DFT results

(110)-oriented AgAl3 surface (P4/nmm, tetragonal), 4.1 Å thick film by r2SCAN meta-GGA → DOS within ~0.2 eV of EF 0.441 states/eV per atom
Pb3SSeTe (C2/m, monoclinic) by r2SCAN meta-GGA → calculated band gap 0.66 eV
(11-20)-oriented Ba2Zn2O2SeTe surface (P3m1, trigonal), 8.4 Å thick film by r2SCAN+D3(BJ)-ATM → conduction band minimum below the vacuum level 1.76 eV
BaZnGa (Pnma, orthorhombic) by rev-vdW-DF2 → DOS within ~0.4 eV of EF 0.658 states/eV per atom
Mg2Zn2Al (P4/mbm, tetragonal) by N12 → V/N 17.8 Å^3/atom
Al2SiGeO6 (P31m, trigonal) by HSE12 → directional harmonic mean hole mass ⟨1/mh*⟩⁻¹ 0.708 m_e
Cu3In (C2/m, monoclinic), substitutional gallium impurity at the indium site, substitution level 1/8 by r2SCAN meta-GGA → lattice constant a 5.402 angstrom, b-axis lattice constant 5.398 angstrom, cell length c 7.941 angstrom, ⟨dNN⟩ (dopant site, 12-fold coordination) 2.610 angstrom, atomic volume change ΔΩ/Ω0 -1.474 %
CuInTe2 (Pmn21), (100) surface, 4.4 Å film by DFT-LDA → conduction band minimum below the vacuum level 4.22 eV
ErFe2B2 (I4/mmm) by r2SCAN meta-GGA → magnetic moment per atom 1.22 μB per atom
Cu2ZnAlTe4 (I-42m, tetragonal), neutral copper-site vacancy, vs. pure elements, 32 atoms/cell by HSE06 hybrid DFT (remark: doubtful: it includes the strain energy of another functional's geometry) → formation energy E_f 1.44 eV
(100)-oriented CsCo3O6 surface (C2/m, monoclinic), 9.4 Å thick film by HISS (remark: doubtful: the run may have ended in a false, metastable or unconverged electronic or spin state) → maximum local spin moment 1.174 Bohr magnetons
(0001)-oriented Rh3Pt surface (P6_3/mmc, hexagonal), 8.8 Å thick film by TASK → DOS within ~0.2 eV of EF 1.960 states/eV per atom
Pb6SeS5 (P-62m, hexagonal) by HSE06 hybrid DFT → heat of formation -0.49 eV per atom
Cd3Zn5Se4Te4 (R3m), S substituting for Se (site 4 of 4), 1 in 12 by HSE06 hybrid DFT → calculated widest gap in the density of states around EF 0.918 eV, calculated HOMO-LUMO energy gap ΔEHL 0.918 eV
AuTlS2 (P4/mbm) by LC-ωPBE → calculated widest gap in the density of states around EF 4.852 eV, calculated HOMO-LUMO energy gap ΔEHL 4.852 eV
BaSrBi (P4/nmm, tetragonal) by PET-OMat-S (machine-learned potential) → G_Hill 12.47 GPa, aggregate Young's modulus Y (VRH) 31.32 GPa, C11 35.01 GPa, C12 12.06 GPa, C13 14.02 GPa, C33 43.14 GPa
Ge7SiC4 (P3m1, trigonal), neutral silicon-on-germanium antisite defect (site 5 of 7), 36 atoms/cell by rev-vdW-DF2 → DOS within ~0.4 eV of EF 0.190 states/eV per atom
(100)-oriented CoPtNi2 surface (I4/mmm, tetragonal), 3.6 Å thick film by optB88-vdW → WF 5.05 eV
(010)-oriented KAu3Sn3 surface (Pmmn, orthorhombic), 11.5 Å thick film by TM → WF 4.02 eV
CrB-type manganese monoboride, substitutional carbon impurity at the boron site, 8.33% C substitution by DFT (PBEsol) → lattice constant a 2.925 angstrom, b-axis lattice constant 7.489 angstrom, cell length c 2.922 angstrom, ⟨dNN⟩ (dopant site, 2-fold coordination) 1.759 angstrom, atomic volume change ΔΩ/Ω0 -0.638 %
NbV2Sn2S10 (P-3m1, trigonal), substitutional bismuth impurity at the tin site, substitution level 1/6 by r2SCAN meta-GGA → DOS within ~0.4 eV of EF 0.448 states/eV per atom, spin polarization near the Fermi level 61.23 %, maximum local spin moment 1.339 Bohr magnetons
ZrTi3N2 (Amm2, orthorhombic), neutral titanium-on-zirconium antisite defect, 24 atoms/cell by AM05 → DOS within ~0.4 eV of EF 0.553 states/eV per atom
(110)-oriented MgHfNiCu surface (F-43m, cubic), 6.6 Å thick film by SevenNet-0 (machine-learned potential) → E_surf 1.31 J m-2
YPtAg2 (I4/mmm), neutral Ag vacancy, 36-atom cell, from the pure elements by r2SCAN+D3(BJ)-ATM+SOC (remark: doubtful: it includes the strain energy of another functional's geometry) → formation energy E_f 0.91 eV
(001)-oriented MgRh4Se8 surface (F-43m, cubic), 10.4 Å thick film by r2SCAN meta-GGA → E_surf 0.40 J m-2
(0001)-oriented Co2Ni3Cu surface (P-3m1, trigonal), 6.1 Å thick film by r2SCAN meta-GGA → mean distance to the closest neighbouring atom 2.447 angstrom, z_max − z_min of the slab's atomic positions 4.179 angstrom, shortest interatomic distance d_min 2.442 angstrom
LaAl2C2 (P-3m1, trigonal), neutral carbon self-interstitial, vs. pure elements, 30 atoms/cell by r2SCAN meta-GGA → formation energy E_f 2.23 eV
Y4Se3O2 (C2/m), P substituting for Se (6-fold site), 1 in 9 by HSE06 hybrid DFT → DOS within ~0.4 eV of EF 0.220 states/eV per atom
(11-20)-oriented InSiO3 surface (P-31m, trigonal), 9.5 Å thick film by DFT (PBEsol) → conduction band minimum below the vacuum level 4.80 eV
indium disilicate (C2/m, monoclinic), substitutional zinc impurity at the silicon site, substitution level 1/8 by r2SCAN meta-GGA → lattice constant a 6.627 angstrom, b-axis lattice constant 8.730 angstrom, cell length c 4.756 angstrom, ⟨dNN⟩ (dopant site, 4-fold coordination) 1.862 angstrom, atomic volume change ΔΩ/Ω0 1.607 %
Hf3Zr3PdSb2 (P31m, trigonal), neutral zirconium-site vacancy, 27 atoms/cell by HSEsol → DOS within ~0.4 eV of EF 0.576 states/eV per atom
(110)-oriented Cs2SrSn2S4 surface (C2/m, monoclinic), 7.9 Å thick film by DFT-LDA → E_surf 0.36 J m-2